Calculated properties

compound & space group & case & method & resistivity times mean free path, ρλ (along c) [10⁻¹⁶ Ω m²] \\
\hline
TaNbC & P3m1 & - & PBEsol & 24.38 \\
Ti$_{2}$HfCN$_{2}$ & P$\bar{3}$m1 & cell parameters taken from Ti$_{2}$VCN$_{2}$ & PBE & 10.20 \\
TiPdTe$_{4}$ & P$\bar{3}$m1 & - & rev-vdW-DF2 & 60.98 \\
W4Mo & I4/mmm & - & PBE & 8.512 \\
TaSe$_{2}$ (tantalum diselenide) & P6$_{3}$/mmc & pressure: 2 GPa & PBE+D3(BJ) & 41.76 \\
PdNiGe & P4/nmm & - & PBEsol & 31.88 \\
LaNi$_{2}$Ge$_{2}$ & I4/mmm & - & PBE & 9.712 \\
α-thallium metal & - & - & PBE & 9.265 \\
IrO2 & P42/mnm & - & PBEsol & 15.48 \\
CoCuAl & I4mm & cell parameters taken from CoAgAl & PBEsol & 13.29 \\
Ru$_{2}$Co & P$\bar{6}$2m & - & PBEsol & 5.613 \\
NaSn$_{2}$As$_{2}$ & R$\bar{3}$m & - & rev-vdW-DF2 & 48.92 \\